DFT results

Within PBE, ordered Hf$_{0.5}$Zr$_{0.5}$O$_{2}$ in P$\bar{4}$m2 is found to have a computed widest gap near the Fermi level of 4.340 eV and a computed gap between filled and empty levels of 4.340 eV.
Neutral Va$_{Mn}$ in CsMnI$_{3}$ in P6$_{3}$/mmc (periodic cell with 30 atoms) was studied in HSE06, where its computed widest gap near the Fermi level equals 2.728 eV, its computed gap between filled and empty levels equals 0.711 eV, its net spin moment of the cell equals 3 μB and its largest spin moment on one atom equals 4.507 μB.